First-principles data

formula & symmetry & functional & calculated smallest direct gap [eV] \\
\hline
HgAlSbTe & R3m, rhombohedral & evGW0@r2SCAN & 1.022 \\